Task: estimate the RPBE result for a niobium adatom on iron (100) (remark: functionals disagree on its spin).
Answer: nearest-neighbour distance to Fe at the saddle point for the most facile hop 2.20 angstrom, saddle-point height over the outermost atom of the clean surface, lowest-energy hopping path 1.14 angstrom, Bader charge at the transition state for the most favourable hop 0.47 e and absolute Hirshfeld spin moment of the adatom at the saddle point of the easiest hop 1.10 μ_B